{"formula": "Al2GaLi3O6", "sg": "C2/m, #12", "xc": "r²SCAN", "remark": "doubtful: it includes the strain energy of another functional's geometry", "enthalpy of mixing ΔH_mix from the R-3m end members LiAlO2 and LiGaO2 [meV atom⁻¹]": 8.527}